First-principles data

Task: estimate the r2SCAN+rVV10 result for one NO molecule on free-standing graphene with a six-atom hole (one ring) whose 6 rim atoms each carry one H (at the transition state for passing through).
Answer: intramolecular N-O bond length 1.185 Å, pore widening, taken as the average in-plane shift of the nearest atoms away from the guest 0.07 Å, displacement of the most displaced sheet atom 1.02 Å, ΔE_def of the membrane 0.40 eV and net spin magnetic moment μs 1.01 μB